| formula | space group | functional | remark | lowest optical phonon frequency at Γ (imaginary shown as negative) [cm⁻¹] |
|---|---|---|---|---|
| monoclinic Ag2Br2Cl2Hg | C2 | GFN1-xTB (tight binding) | doubtful: it relaxed to a cell whose proportions differ from the given one's by over 8% | 35.90 |